DFT results

C on O's site with added H near the interface of amorphous SiO2 on amorphous InGaZnO4, 1.2 Å into the amorphous SiO2 from interface 1; HSE06 (remark: one site in one model; includes a wider rearrangement of the stack; an unsure charge correction; the passivant doesn't stay bonded at the defect; the defect moves or rebonds away from this site; not checked against measurements); detachment energy of hydrogen as a free atom, with the charge state staying at +4: 2.21 eV
Si on Ga's site with added H near the interface of Si3N4 on the polar faces of GaN, 0.8 Å into the GaN from interface 1, the Ga face, (0001), of GaN against Si3N4; HISS (remark: one site in one model; its depth differs with its charge; not checked against measurements); hydrogen binding energy referenced to the free atom (Fermi energy at the GaN valence-band maximum, positive if favourable): 5.20 eV; binding energy with respect to free atomic hydrogen for a mid-gap Fermi level in GaN (positive means favourable): 3.17 eV